HfSbS [C2/m, monoclinic] was studied in HSE06 hybrid DFT, where its calculated band gap including spin-orbit coupling equals 0.00 eV.

Zr2Ni21B6 [Fm-3m, cubic] was studied in r2SCAN meta-GGA, where its plasma energy ħω_p equals 3.02 eV, its root-mean-square Fermi velocity equals 2.24 ×10⁵ m/s and its resistivity–mean free path product (ρλ) equals 13.3 ×10⁻¹⁶ Ω m².